| formula | case | method | remark | result |
|---|---|---|---|---|
| H-covered Si(110) | reaction SiCl4(g) + H* → SiCl3* + HCl(g) (exchange with a surface group; the two bonds swap partners) at a surface Si atom, 1.25 nm² slab cell | RPBE//r²SCAN+rVV10 | not checked against measurements | adsorption energy before reaction (negative if bound) 0.15 eV; reaction energy (from the separated reactants to the separated products) 1.14 eV; reaction energy (from the separated reactants to the adsorbed products, before desorption) 1.20 eV; desorption energy of the gaseous product -0.07 eV |
| H-covered Ge(111) | reaction Si3H8(g) + H* → SiH3* + Si2H6(g) (exchange with a surface group; the two bonds swap partners) at a surface Ge atom, 1.25 nm² slab cell | rev-vdW-DF2//r²SCAN+rVV10 | not checked against measurements | adsorption energy before reaction (negative if bound) -0.31 eV; reaction energy (from the separated reactants to the separated products) -0.37 eV; reaction energy (from the separated reactants to the adsorbed products, before desorption) -0.61 eV; desorption energy of the gaseous product 0.24 eV |
| silanol-terminated alpha-cristobalite SiO2 (101) surface, 4.9 OH nm⁻², all single silanols | etch step (*O)3Si(OH) + HF(g) → (*O)2SiF(OH) + *OH (HF breaking the Si-O back bond), lateral cell area of 1.63 nm² | r²SCAN+rVV10 | not checked against measurements | adsorption energy before reaction (negative if bound) -0.72 eV; reaction energy (from the separated reactants to the product) 0.06 eV; reaction energy (from the separated reactants to the product, at the best site found) -0.47 eV |
| bare Ge(001)-2×1 surface | reaction Si2H6(g) → Si2H5* + H* (dissociative adsorption; Si2H5 goes to the Ge atom and H to the Si atom) at the two atoms of one dimer (bare Ge and bare Si), 2.56 nm² slab cell | RPBE//r²SCAN+rVV10 | not checked against measurements | adsorption energy before reaction (negative if bound) 0.24 eV; reaction energy (from the separated reactants to the product) -1.12 eV |
| β-Si3N4(0001) with 6.0 NH2 and 6.0 NH per nm² | reaction N-H* + Si(nPr)Cl3 → N-Si(nPr)Cl2* + HCl (first ligand exchange), 1.50 nm² cell | ωB97M-V//r²SCAN+rVV10 | not checked against measurements | adsorption energy before reaction (negative if bound) -0.58 eV; reaction energy (from the separated reactants to the separated products, at the best site found) -0.32 eV |
| clean wurtzite ZnO(10-10) surface | ligand transfer O* + Hacnac → O-H* + acnac* (acnac = 4-iminopent-2-en-2-olate), which hands acnac to a top Zn atom (originally bonded to 3 O), lateral cell area of 1.34 nm² | rev-vdW-DF2//r²SCAN+rVV10 | not checked against measurements | adsorption energy before reaction (negative if bound) -1.56 eV; reaction energy (from the separated reactants to the product) -1.35 eV; reaction energy (from the separated reactants to the product, in the surface's lowest form found) -1.87 eV |